* Ga<sub>4</sub>InAs<sub>2</sub>P<sub>3</sub> in P1: GW (G0W0 from PBE) calculated electronic band gap 1.77 eV
* tetragonal calcium carbide, (1 1 0) surface plane, 10.8-Å-thick slab: HSE06@PBE calculated electronic band gap 2.81 eV